First-principles data

At the r²SCAN level, Cs3As2I9 (space group P-3m1) shows a mean atomic volume of 44 A^3/atom.